formula; symmetry; case; method; density of states within about 0.4 eV of the Fermi level [states/eV per atom]; energy relative to the P63/mmc order [meV/atom]
YTaN2; P3m1; P3m1 order with 25% unlike pairs; r2SCAN meta-GGA; 0.240; 206.1